DFT results

TPSSh gives Sr2LaTaSe6 in R-3, no. 148 a calculated minimum direct band gap of 1.382 eV. PBEsol0 predicts that ordered Sn0.5Ge0.5S2 in P-42c, no. 112 has a calculated E_gap of 2.89 eV. HSE06 predicts that LiBa2AgAs2 in P-6m2, no. 187 has a calculated minimum direct band gap of 1.108 eV and a hole effective mass (harmonic mean over directions) of 0.154 mₑ. HSE06 predicts that Mg2Cd2HgTe5 in R3m (at 4.5 GPa) has an a-axis length of 4.481 Å, a lattice constant c of 54.46 Å, a crystal density of 5.848 g/cm³, an avg. NN distance rNN of 2.728 Å, a shortest Hg nearest-neighbour distance of 2.754 Å and a maximum first-shell bond length around mercury of 2.756 Å. PBEsol predicts that Sc3Co2Zn in P4/mmm, no. 123 has a net spin moment of 0.05 μB/atom. LDA gives Sc2InAlN4 in Cmmm, no. 65 (remark: doubtful) a static k value of 46.2. r2SCAN-L predicts that Ba2TaSnO6 in P4/mmm, no. 123 (at 8 GPa) has an atomic volume of 13.8 Å3/atom. PBEsol predicts that K4AuCl3 in Pm-3m, no. 221 has a minimum optical phonon frequency ω_min at the Γ point (imaginary modes negative) of 31.48 cm-1, an orientationally averaged electronic relative permittivity εr,∞ of 2.750, an isotropically averaged refractive index n(λ → ∞) of 1.658 and a birefringence n∥ − n⊥ relative to the optic axis of 0.000. PET-OMat-S (machine-learned potential) predicts that NaLiBe2P2 in P-3m1, no. 164 has an isotropic shear modulus μ (Hill approximation) of 40.97 GPa, a Hill-averaged Young's modulus of 98.43 GPa, a C11 of 189.1 GPa, a C12 of 47.50 GPa, a C13 of 9.40 GPa and a C33 of 64.38 GPa. BEEF-vdW gives Ti2MoPd3Ge3 in Amm2, no. 38 a N(E) within ~0.2 eV of EF of 0.843 states/eV per atom. SevenNet-0 (machine-learned potential) gives LaY4Cu in P4/mmm an atomic volume of 29.7 Å3/atom. HISS predicts that CsSr2F5 in I4/mmm, no. 139 has a calculated E_gap of 8.89 eV.